LiMgAl2 (F-43m); r²SCAN; density ρ 2.03 g/cc; cohesive energy per atom 2.62 eV/atom; total density of states (TDOS) at E_F 0.386 per eV per atom
GeSb4Se4 (P-3m1); r²SCAN+rVV10; density ρ 5.93 g/cc; E_hull (compound itself excluded from the hull) 35 meV atom⁻¹; cohesive energy per atom 3.06 eV/atom; total density of states (TDOS) at E_F 0.01 per eV per atom
manganese iron germanide Mn3FeGe2 (Amm2); r²SCAN; density ρ 7.30 g/cc; E_hull (compound itself excluded from the hull) 81 meV atom⁻¹; cohesive energy per atom 3.77 eV/atom; total density of states (TDOS) at E_F 0.43 per eV per atom
cesium sulfide CsS4 (Pbcm); r²SCAN+rVV10; density ρ 3.02 g/cc; E_hull (compound itself excluded from the hull) 9 meV atom⁻¹; cohesive energy per atom 3.16 eV/atom
Hf3Ge2 (P4/mbm); r²SCAN; density ρ 12.06 g/cc; E_hull (compound itself excluded from the hull) -13 meV atom⁻¹; cohesive energy per atom 6.13 eV/atom; total density of states (TDOS) at E_F 0.61 per eV per atom
InVO4 (P-1); r²SCAN; density ρ 5.61 g/cc; cohesive energy per atom 5.30 eV/atom [measured: InVO4 (phase not stated): density 4.61 g/cm³ (crystalline phase)]
lead vanadium fluoride PbVF6 (P-1); r²SCAN; density ρ 5.13 g/cc; E_hull (compound itself excluded from the hull) 2 meV atom⁻¹; cohesive energy per atom 4.53 eV/atom
hafnium(III) nitride (P6_3/mmc); r²SCAN; density ρ 13.55 g/cc; cohesive energy per atom 7.34 eV/atom; total density of states (TDOS) at E_F 0.167 per eV per atom [measured: HfN (Fm-3m): cohesive energy 8.04 eV per atom; HfN (cubic, Fm-3m): density 13.8 g/cm³ (298 K)]
CaBe2Ge2-type LaNi2As2; r²SCAN; density ρ 7.92 g/cc; E_hull (compound itself excluded from the hull) 10 meV atom⁻¹; cohesive energy per atom 4.72 eV/atom; total density of states (TDOS) at E_F 0.38 per eV per atom
YIn(AsO4)2 (I-4m2); r²SCAN; density ρ 5.28 g/cc; E_hull (compound itself excluded from the hull) 27 meV atom⁻¹; cohesive energy per atom 5.00 eV/atom
FeSi-type TcSi; r²SCAN; density ρ 7.84 g/cc; E_hull (compound itself excluded from the hull) -17 meV atom⁻¹; cohesive energy per atom 5.99 eV/atom; total density of states (TDOS) at E_F 0.68 per eV per atom [measured: density 7.848 g/cm³ (X-ray)]
Al2CS (I-42d); r²SCAN+rVV10; density ρ 2.69 g/cc; E_hull (compound itself excluded from the hull) -22 meV atom⁻¹; cohesive energy per atom 5.30 eV/atom
Fe2Co3 intermetallic (I4/mmm); r²SCAN; density ρ 8.48 g/cc; E_hull (compound itself excluded from the hull) 0 meV atom⁻¹; cohesive energy per atom 4.88 eV/atom; total density of states (TDOS) at E_F 0.42 per eV per atom
calcium cadmium telluride CaCdTe2 (I-42d); r²SCAN+rVV10; density ρ 4.34 g/cc; E_hull (compound itself excluded from the hull) 192 meV atom⁻¹; cohesive energy per atom 3.17 eV/atom
LaAl5 intermetallic (P6/mmm); r²SCAN; density ρ 3.79 g/cc; E_hull (compound itself excluded from the hull) 36 meV atom⁻¹; cohesive energy per atom 3.93 eV/atom; total density of states (TDOS) at E_F 0.49 per eV per atom
K2SiN2 (Ibam); r²SCAN; density ρ 2.71 g/cc; E_hull (compound itself excluded from the hull) 6 meV atom⁻¹; cohesive energy per atom 3.90 eV/atom